DFT results

We ran r²SCAN on the v_Y^0 defect (site 2 of 3) in SrY3Zn4 [No. 123] (32-atom supercell) and found that its mean outward shift of the defect site's first shell of neighbours is 0.001 Å and its largest shift of a host atom is 0.276 Å.
We ran r²SCAN on the v_In^0 defect in RuIn2 [No. 123] (24-atom supercell) and found that its mean outward shift of the defect site's first shell of neighbours is -0.061 Å and its largest shift of a host atom is 0.160 Å.
We ran r²SCAN on a neutral Zn vacancy in ZnGa2O4 [Imma] (28-atom cell) and found that its mean outward shift of the defect site's first shell of neighbours is 0.081 Å and its largest shift of a host atom is 0.103 Å.
We ran r²SCAN on the v_Nb^0 defect (site 2 of 2) in Nb3W4Mo [No. 123] (32-atom supercell) and found that its mean outward shift of the defect site's first shell of neighbours is -0.036 Å and its largest shift of a host atom is 0.041 Å.
When the v_P^0 defect (site 1 of 2) in Mn3FeP2 [No. 26] (24-atom supercell) is calculated with PBEsol (remark: doubtful), the mean outward shift of the defect site's first shell of neighbours is -0.130 Å and the largest shift of a host atom is 1.397 Å.
When the v_Sr^0 defect (next to 4 Au and 8 Zn) in Sr2AuZn3 [No. 69] (36-atom supercell) is calculated with r²SCAN, the mean outward shift of the defect site's first shell of neighbours is -0.020 Å and the largest shift of a host atom is 0.073 Å.
When the v_Ti^0 defect in HfTi2Si2 [No. 127] (30-atom supercell) is calculated with r²SCAN, the mean outward shift of the defect site's first shell of neighbours is -0.051 Å and the largest shift of a host atom is 0.095 Å.
We ran r²SCAN on the v_Nb^0 defect in NaBa3NbO6 [No. 167] (44-atom supercell) and found that its mean outward shift of the defect site's first shell of neighbours is 0.258 Å and its largest shift of a host atom is 0.275 Å.
When the Se_Mo^0 defect in W2MoSe2Te4 [No. 187] (36-atom supercell) is calculated with r2SCAN+rVV10, the mean outward shift of the defect site's first shell of neighbours is 0.130 Å and the largest shift of a host atom is 0.177 Å.
When the Zr_Cu^0 defect in CsCuZrSe3 [No. 63] (36-atom supercell) is calculated with r²SCAN, the mean outward shift of the defect site's first shell of neighbours is 0.143 Å and the largest shift of a host atom is 0.245 Å.
When the S_Se^0 defect in MgPbSSe [No. 187] (32-atom supercell) is calculated with r2SCAN+rVV10, the mean outward shift of the defect site's first shell of neighbours is -0.077 Å and the largest shift of a host atom is 0.285 Å.
When the v_Pt^0 defect in Mn3Co4Pt [No. 99] (32-atom supercell) is calculated with PBEsol (remark: doubtful), the mean outward shift of the defect site's first shell of neighbours is -0.080 Å and the largest shift of a host atom is 0.095 Å.
When the v_Ga^0 defect (site 2 of 2) in InGaAs2 [No. 121] (32-atom supercell) is calculated with r²SCAN, the mean outward shift of the defect site's first shell of neighbours is -0.144 Å and the largest shift of a host atom is 0.172 Å.
When a neutral Ni-on-Cu antisite (next to 6 Cu and 6 Ni) in Ni2Cu7 [P-31m] (27-atom cell) is calculated with r²SCAN, the mean outward shift of the defect site's first shell of neighbours is -0.011 Å and the largest shift of a host atom is 0.017 Å.
When the v_P^0 defect (site 1 of 2) in K2P3 [No. 70] (40-atom supercell) is calculated with r²SCAN, the mean outward shift of the defect site's first shell of neighbours is -0.787 Å and the largest shift of a host atom is 0.860 Å.
When the v_W^0 defect (next to 6 Ta and 2 W) in Ta3W5 [No. 229] (32-atom supercell) is calculated with r²SCAN, the mean outward shift of the defect site's first shell of neighbours is -0.061 Å and the largest shift of a host atom is 0.073 Å.
When a neutral Ti vacancy (site 1 of 2) in Ti2SnPtS8 [P3m1] (36-atom cell) is calculated with r2SCAN+rVV10, the mean outward shift of the defect site's first shell of neighbours is -0.063 Å and the largest shift of a host atom is 0.246 Å.
When the La_Zn^0 defect in LaZnGa3 [No. 107] (25-atom supercell) is calculated with r²SCAN, the mean outward shift of the defect site's first shell of neighbours is 0.365 Å and the largest shift of a host atom is 0.613 Å.
We ran r²SCAN on a neutral P vacancy (next to 1 Nb and 5 Ta) in TaNbP2 [Pc] (32-atom cell) and found that its mean outward shift of the defect site's first shell of neighbours is 0.017 Å and its largest shift of a host atom is 0.065 Å.
We ran PBEsol on a neutral Ti-on-Fe antisite in TiFeCoSn [F-43m] (32-atom cell) (remark: doubtful) and found that its mean outward shift of the defect site's first shell of neighbours is 0.074 Å and its largest shift of a host atom is 0.080 Å.
When the v_Mn^0 defect in Cu3Au-type MnPd3 (32-atom supercell) is calculated with r²SCAN, the mean outward shift of the defect site's first shell of neighbours is -0.020 Å and the largest shift of a host atom is 0.020 Å.
When the Li_Pt^0 defect in Li2PtAl [No. 216] (64-atom supercell) is calculated with r²SCAN, the mean outward shift of the defect site's first shell of neighbours is 0.102 Å and the largest shift of a host atom is 0.197 Å.
When a neutral As vacancy in YAsTe [P4/nmm] (48-atom cell) is calculated with r²SCAN, the mean outward shift of the defect site's first shell of neighbours is 0.033 Å and the largest shift of a host atom is 0.102 Å.
We ran r²SCAN on the v_P^0 defect in Ga2PBi [No. 122] (32-atom supercell) and found that its mean outward shift of the defect site's first shell of neighbours is -0.345 Å and its largest shift of a host atom is 0.466 Å.
When the v_Rh^0 defect (next to 2 Al and 10 Rh) in Rh7Al [No. 225] (32-atom supercell) is calculated with r²SCAN, the mean outward shift of the defect site's first shell of neighbours is -0.018 Å and the largest shift of a host atom is 0.045 Å.
When a neutral Zn vacancy (site 2 of 7) in Zn7S6Se [R3m] (42-atom cell) is calculated with r²SCAN, the mean outward shift of the defect site's first shell of neighbours is -0.021 Å and the largest shift of a host atom is 0.116 Å.
When the Mg_Se^0 defect (next to 1 Mg and 3 Zn) in Mg3Zn3S4Se2 [No. 8] (36-atom supercell) is calculated with HSE06, the mean outward shift of the defect site's first shell of neighbours is -0.260 Å and the largest shift of a host atom is 1.430 Å.
We ran PBEsol on a neutral U-on-Bi antisite in UBiTe [P4/nmm] (24-atom cell) and found that its mean outward shift of the defect site's first shell of neighbours is -0.091 Å and its largest shift of a host atom is 0.136 Å.
We ran r²SCAN on the v_Sc^0 defect (site 2 of 2) in Sc2InAl2N5 [No. 44] (50-atom supercell) and found that its mean outward shift of the defect site's first shell of neighbours is 0.098 Å and its largest shift of a host atom is 0.207 Å.
When a neutral Cu vacancy in RhAuCu4 [F-43m] (24-atom cell) is calculated with r²SCAN, the mean outward shift of the defect site's first shell of neighbours is -0.142 Å and the largest shift of a host atom is 0.178 Å.
When the Fe_I^0 defect in K2FeO6I [No. 225] (40-atom supercell) is calculated with r²SCAN (remark: not the ground state), the mean outward shift of the defect site's first shell of neighbours is -0.005 Å and the largest shift of a host atom is 0.037 Å.
We ran r²SCAN on the Ir_La^0 defect in La2Ir4GaAs3 [No. 115] (30-atom supercell) and found that its mean outward shift of the defect site's first shell of neighbours is -0.023 Å and its largest shift of a host atom is 0.271 Å.